formula  symmetry  method  elastic constant (C15) [GPa]
double perovskite La2CoFeO6  R-3, #148  r2SCAN+U  12.8